{"compound": "WO(P₂O₇)", "space_group": "#12", "system": "Li at an interstitial site", "method": "DD-RSH-CAM", "remark": "further charges may be stable", "ε(+/0) − Ev [eV]": 3.77, "Ec − ε(+/0) [eV]": 1.62}
{"compound": "Hf₄TaC₅", "space_group": "#166", "system": "(10-11) slab, top layer C, then Hf, C, Hf, C and Ta", "method": "DFT-r2SCAN", "work function Φ [eV]": 4.44}
{"compound": "Sc₂RuZn₂", "space_group": "#139", "system": "(101) slab, top layer Sc, then Zn", "method": "DFT-r2SCAN", "work function Φ [eV]": 3.15}
{"compound": "W₃Al", "space_group": "#223", "system": "(110) slab, top layer Al, then W", "method": "DFT-r2SCAN", "work function Φ [eV]": 4.28}
{"compound": "δ′-dititanium nitride", "system": "(101) slab, top layer Ti, then TiN", "method": "DFT-r2SCAN", "work function Φ [eV]": 2.85}
{"compound": "Li₄WO₅", "space_group": "#2", "system": "interstitial O", "method": "DFT-HSE06", "ε(0/2-) − Ev [eV]": 3.87, "Ec − ε(0/2-) [eV]": 1.19}
{"compound": "Sr3Ru2O7", "space_group": "I4/mmm", "system": "(001) surface, ending in O over Sr", "method": "DFT-r2SCAN", "Ru magnetic moment (topmost sites, within atomic spheres) [μ_B]": 1.16}
{"compound": "bismuth oxyselenide (Bi₂O₂Se)", "space_group": "#15", "system": "Pb incorporated on the Bi sublattice", "method": "DD-RSH-CAM", "ε(+/-) − Ev [eV]": 0.91, "Ec − ε(+/-) [eV]": 0.73}
{"compound": "ScGeSbO₆", "space_group": "#102", "system": "Cr incorporated on the Sc sublattice", "method": "r²SCAN with HSE06 band edges", "remark": "further charges may be stable; Its formation energy is below zero at every Fermi level, so either the crystal takes up this defect in bulk, or a competing phase that would limit it isn't listed", "number of unpaired electrons (q = +2)": 1, "number of unpaired electrons (q = +1)": 2, "number of unpaired electrons (q = 0)": 3}
{"compound": "Si₂BP", "space_group": "#122", "system": "(101) slab, top layer Si, then P, from the bulk band edges", "method": "DFT-r2SCAN", "CBM depth below vacuum [eV]": 4.32}
{"compound": "Ti6Co16Si7", "space_group": "Fm-3m", "system": "(100) surface, ending in 4 Co over 4 Co and Ti and, on the other side, ending in Ti4Si3 over 4 Co", "method": "DFT-r2SCAN", "average surface energy [J m-2]": 2.48, "isotropic part of the mean tensile surface stress [N/m]": 1.4}
{"compound": "Ba₂Cu₃O₄Cl₂", "space_group": "#139", "system": "(101) slab, top layer Cu, then Ba", "method": "DFT-r2SCAN", "work function Φ [eV]": 2.67}